DFT results

compound & symmetry & case & measured & theory & remark & surface energy γ [J/m2] \\
\hline
FeRh2Al3 & P4/mmm, No. 123 & (110) facet, film 8.3 angstroms in thickness & - & PET-OMat-S (machine-learned potential) & - & 1.93 \\
Hf2Zn2Ga & Cmmm & (110) surface, 4.0 Å film & - & PBEsol & - & 1.91 \\
MgIrZn & I4mm, No. 107 & (110) facet, film 13.3 angstroms in thickness & - & PET-OMAD-S (machine-learned potential) & - & 1.55 \\
U2Ru2Sn & P4/mbm, No. 127 & (100) facet, film 7.5 angstroms in thickness & - & MACE-MPA-0 (machine-learned potential) & - & 1.55 \\
Mn2Ga2Sn & P-3m1, No. 164 & (10-10) facet, film 7.5 angstroms in thickness & - & r2SCAN & - & 0.83 \\
TiVGe & P4/nmm, No. 129 & (001) facet, film 7.0 angstroms in thickness & - & r2SCAN+SOC & - & 1.91 \\
K2HOBr & P21/m, No. 11 & (100) facet, film 12.6 angstroms in thickness & - & r2SCAN & - & 0.22 \\
TaIrNiZn & I-4m2 & (100) surface, 3.9 Å film & - & r2SCAN & - & 2.39 \\
CaZn & R-3m, No. 166 & (11-20) facet, film 4.3 angstroms in thickness & - & PBEsol & - & 0.77 \\
ScSnO2 & R-3m, No. 166 & (11-20) facet, film 4.8 angstroms in thickness & - & MS1 & doubtful: it includes the strain energy of another functional's geometry & 1.29 \\
TiCo2P2 & P-3m1, No. 164 & (11-20) facet, film 7.2 angstroms in thickness & - & r2SCAN & - & 2.09 \\
AgCu5 & Cmmm & (010) surface, 16.4 Å film & - & BEEF-vdW & doubtful: it includes the strain energy of another functional's geometry & 1.47 \\
Pb3Sn2SSe4 & I4/mmm, No. 139 & (100) facet, film 8.5 angstroms in thickness & - & LDA & doubtful: it includes the strain energy of another functional's geometry & 0.44 \\
WSb2S & C2/m, No. 12 & (010) facet, film 6.4 angstroms in thickness & - & PBEsol & - & 1.00 \\
Ca5ZnO6 & C2/m, No. 12 & (010) facet, film 10.0 angstroms in thickness & - & r2SCAN+D3(BJ) & - & 1.77 \\
Sc4HfRu & P4/mmm, No. 123 & (110) facet, film 6.8 angstroms in thickness & - & PBEsol & - & 1.52 \\
Ni2CuAl4 & R-3m, No. 166 & (11-20) facet, film 8.1 angstroms in thickness & - & MACE-MPA-0 (machine-learned potential) & - & 1.43 \\
Ba2AuSi & R3m, No. 160 & (11-20) facet, film 8.9 angstroms in thickness & - & PET-MAD-S 1.6 (machine-learned potential) & - & 0.54 \\
LaAgGa2Al & I-4m2, No. 119 & (100) facet, film 4.3 angstroms in thickness & - & PBEsol & - & 1.30 \\
HfW3C4 & C2/m & (010) surface, 6.2 Å film & - & HSE06 & doubtful: it includes the strain energy of another functional's geometry & 2.98 \\
Mo2Ru3Ni & P3m1, No. 156 & (11-20) facet, film 8.1 angstroms in thickness & - & r2SCAN+rVV10 & - & 3.17 \\
La3Pt2NiSn3 & P-62m, No. 189 & (10-10) facet, film 19.7 angstroms in thickness & - & BEEF-vdW & doubtful: it includes the strain energy of another functional's geometry & 1.06 \\
Ga & Cmcm & (010) surface, 8.0 Å film & Ga (Cmce): mean surface energy = 0.77 J/m² (293 K) & r2SCAN & - & 0.75 \\
Sc5ZrSb6 & C2/m, No. 12 & (010) facet, film 12.3 angstroms in thickness & - & HSE06 & doubtful: it includes the strain energy of another functional's geometry & 1.09 \\
Li2PbGeS3Se & Cm, No. 8 & (010) facet, film 13.8 angstroms in thickness & - & r2SCAN & doubtful: it includes the strain energy of another functional's geometry & 0.40 \\
Sc2PBi & R3m, No. 160 & (11-20) facet, film 5.6 angstroms in thickness & - & PET-OMAD-S (machine-learned potential) & - & 1.23 \\
MgScZrIr & F-43m, No. 216 & (110) facet, film 18.8 angstroms in thickness & - & optB86b-vdW & doubtful: it includes the strain energy of another functional's geometry & 1.10 \\
VHfNbC3 & P3m1, No. 156 & (11-20) facet, film 7.8 angstroms in thickness & - & HSE12s & doubtful: it includes the strain energy of another functional's geometry & 3.37 \\
TaNiAl2 & P4/mmm, No. 123 & (110) facet, film 10.0 angstroms in thickness & - & PBEsol & - & 2.08 \\
NdCuGa3 & I4mm, No. 107 & (100) facet, film 4.2 angstroms in thickness & - & SOGGA & doubtful: it includes the strain energy of another functional's geometry & 1.34 \\
Ni2Zn2Ge & P-3m1, No. 164 & (10-10) facet, film 3.4 angstroms in thickness & - & r2SCAN & - & 1.77 \\
Pt4Cu5Al & P-1, No. 2 & (001) facet, film 11.5 angstroms in thickness & - & PBEsol & - & 2.06 \\